DFT results

an O vacancy with added H near the interface of monoclinic HfO2(001) on amorphous SiO2, 5.9 Å into the monoclinic HfO2 from interface 1
functional: DFT (r2SCAN)
remark: one site in one model; a metastable level in HSE06; includes a wider rearrangement of the stack; its depth differs with its charge; the same calculation in HSE06 missed its lab check
height of the 0/-1 charge-state transition level above the valence band maximum of monoclinic HfO₂: 4.37 eV